Simulation summary

## rhombohedral Al₄FePt₂ [R3̄m]
DFT-r2SCAN results
remark: metallic, and in good metals electrons carry most of the heat
bulk over shear modulus: 2.18
longitudinal sound speed: 5.34 km/s
transverse sound speed: 2.85 km/s
mean sound speed: 3.18 km/s
Debye temperature: 385 K
minimum lattice thermal conductivity: 1.0 W/(m K)

## tetragonal AgTaZn₂ [P4/mmm]
DFT-r2SCAN results
remark: metallic, and in good metals electrons carry most of the heat
bulk over shear modulus: 2.40
longitudinal sound speed: 4.37 km/s
transverse sound speed: 2.26 km/s
mean sound speed: 2.53 km/s
Debye temperature: 301 K
minimum lattice thermal conductivity: 0.79 W/(m K)

## tetragonal Al₂Fe₂HfRh₂Ti [P4̄m2]
DFT-r2SCAN results
bulk over shear modulus: 1.61
longitudinal sound speed: 6.43 km/s
transverse sound speed: 3.75 km/s
mean sound speed: 4.16 km/s
Debye temperature: 518 K
minimum lattice thermal conductivity: 1.4 W/(m K)

## tetragonal As₄Pt₄Ti₃ [I4̄2m]
DFT-r2SCAN results
bulk over shear modulus: 3.19
longitudinal sound speed: 4.52 km/s
transverse sound speed: 2.12 km/s
mean sound speed: 2.39 km/s
Debye temperature: 267 K
minimum lattice thermal conductivity: 0.69 W/(m K)

## orthorhombic Cu₄Ge₂Y [Cmmm]
DFT-r2SCAN results
remark: metallic, and in good metals electrons carry most of the heat
bulk over shear modulus: 2.20
longitudinal sound speed: 4.99 km/s
transverse sound speed: 2.66 km/s
mean sound speed: 2.97 km/s
Debye temperature: 356 K
minimum lattice thermal conductivity: 0.93 W/(m K)

## tetragonal Er₄FNa₅O₁₆Si₄ [I4̄]
DFT-r2SCAN results
bulk over shear modulus: 2.11
longitudinal sound speed: 6.03 km/s
transverse sound speed: 3.25 km/s
mean sound speed: 3.63 km/s
Debye temperature: 476 K
minimum lattice thermal conductivity: 1.4 W/(m K)

## monoclinic AuI₄Li [P2₁/c]
r2SCAN+rVV10 results
bulk over shear modulus: 2.01
longitudinal sound speed: 2.19 km/s
transverse sound speed: 1.20 km/s
mean sound speed: 1.34 km/s
Debye temperature: 124 K
minimum lattice thermal conductivity: 0.25 W/(m K)

## tetragonal AuSb₅Ti₁₀ [I422]
DFT-r2SCAN results
remark: metallic, and in good metals electrons carry most of the heat
bulk over shear modulus: 1.94
longitudinal sound speed: 5.50 km/s
transverse sound speed: 3.04 km/s
mean sound speed: 3.39 km/s
Debye temperature: 382 K
minimum lattice thermal conductivity: 0.93 W/(m K)

## orthorhombic CInZr₃ [Cmcm]
DFT-r2SCAN results
remark: metallic, and in good metals electrons carry most of the heat
bulk over shear modulus: 1.54
longitudinal sound speed: 5.89 km/s
transverse sound speed: 3.48 km/s
mean sound speed: 3.85 km/s
Debye temperature: 429 K
minimum lattice thermal conductivity: 1.0 W/(m K)

## IrAsSe [Pca21]
DFT-r2SCAN results
bulk over shear modulus: 1.51
longitudinal sound speed: 5.39 km/s
transverse sound speed: 3.19 km/s
mean sound speed: 3.53 km/s
Debye temperature: 403 K
minimum lattice thermal conductivity: 0.96 W/(m K)

## tetragonal Ga₂MnPt₉ [P4/mmm]
DFT-r2SCAN results
remark: metallic, and in good metals electrons carry most of the heat
bulk over shear modulus: 3.09
longitudinal sound speed: 4.31 km/s
transverse sound speed: 2.05 km/s
mean sound speed: 2.31 km/s
Debye temperature: 279 K
minimum lattice thermal conductivity: 0.77 W/(m K)

## Ag2GaAl6 [Immm]
DFT-r2SCAN results
remark: metallic, and in good metals electrons carry most of the heat
bulk over shear modulus: 4.92
longitudinal sound speed: 4.72 km/s
transverse sound speed: 1.89 km/s
mean sound speed: 2.14 km/s
Debye temperature: 249 K
minimum lattice thermal conductivity: 0.73 W/(m K)

## trigonal Pt₂Se₃Tl [P3̄m1]
DFT-r2SCAN results
bulk over shear modulus: 1.71
longitudinal sound speed: 2.44 km/s
transverse sound speed: 1.40 km/s
mean sound speed: 1.56 km/s
Debye temperature: 160 K
minimum lattice thermal conductivity: 0.35 W/(m K)

## CrON [C2/m]
DFT-r2SCAN results
bulk over shear modulus: 1.55
longitudinal sound speed: 9.39 km/s
transverse sound speed: 5.53 km/s
mean sound speed: 6.13 km/s
Debye temperature: 898 K
minimum lattice thermal conductivity: 2.8 W/(m K)

## tetragonal Au₃SiSr [P4/nmm]
DFT-r2SCAN results
remark: metallic, and in good metals electrons carry most of the heat
bulk over shear modulus: 3.29
longitudinal sound speed: 3.37 km/s
transverse sound speed: 1.57 km/s
mean sound speed: 1.77 km/s
Debye temperature: 189 K
minimum lattice thermal conductivity: 0.47 W/(m K)

## monoclinic F₄PdZn [C2/c]
DFT-r2SCAN results
bulk over shear modulus: 2.87
longitudinal sound speed: 5.02 km/s
transverse sound speed: 2.45 km/s
mean sound speed: 2.75 km/s
Debye temperature: 354 K
minimum lattice thermal conductivity: 1.0 W/(m K)